First-principles data

According to DFT (r2SCAN), 3R-ZrCl2 (R3m) (remark: signs depend on the cell's orientation) has a second-harmonic generation coefficient d22 of -189 pm/V, a second-harmonic generation coefficient d33 of -3.38 pm/V and a second-harmonic generation coefficient d31 of -2.97 pm/V. According to DFT (r2SCAN), SrLaGa<sub>3</sub>O<sub>7</sub> (Cmm2) has a computed bandgap of 3.98 eV.